Calculated properties

* bare Si(001)-2×1, band of the Si-H stretch of SiH bonded to two Cl and Ge (one mode per cell) at the reacting site after the step SiH2Cl2(g) → SiHCl2* + H* (at the two atoms of one dimer (bare Ge and bare Ge)), 2.4 nm² surface cell: DFT-PBEsol (remark: the product may have lower forms) wave number (harmonic) 2137 cm⁻¹
* OH-terminated α-cristobalite SiO2(101) with 4.9 single Si-OH groups per nm², gain peak (mostly the C-C stretch of CH3 bonded to C) in the infrared difference spectrum (after less before, reacting groups only, field normal to the surface, 20 cm-1 line width) of the step O-H* + Hf(NEtMe)4 → O-Hf(NEtMe)3* + HNEtMe, 1.6 nm² surface cell: r²SCAN+rVV10 (remark: such values missed their lab check in r2SCAN+rVV10; the product may have lower forms) wave number (harmonic) 1039 cm⁻¹